DFT results

We ran optB86b-vdW on orthorhombic EuF3 and found that its m_spin(Eu) is 5.94 μB.
We ran vdW-DF3-opt2 on KEuGeS4 (space group P2_1, #4) and found that its m_spin(Eu) is 6.40 μB.
When rock-salt EuSe (space group Fm-3m) is calculated with revPBE+D3, the m_spin(Eu) is 6.76 μB. As measured, it has an ordered moment of 6.96 μB (NaCl type, for Eu, extrapolated to 0 K).
We ran HSEsol on the europium iridium germanide EuIrGe3 (space group I4mm, #107) and found that its m_spin(Eu) is 6.88 μB.